BAs (F-43m), phosphorus on the boron sublattice at the As-core 30° Shockley partial dislocation, Burgers vector 1/6⟨112⟩, line along ⟨110⟩, glide plane (111), core structure: glide set, with its core atoms paired along the line, one defect per 13.5 Å of line
functional: r²SCAN
distance between P and its closest neighboring atom at the core, charge 0: 2.25 Å
Löwdin Q(P), core site, charge state 0: 0.22 e
distance r from the core center, most stable site, charge state 0: 1.6 Å
excess Voronoi volume of its most stable site in the clean dislocation core, for charge state 0: -0.2 %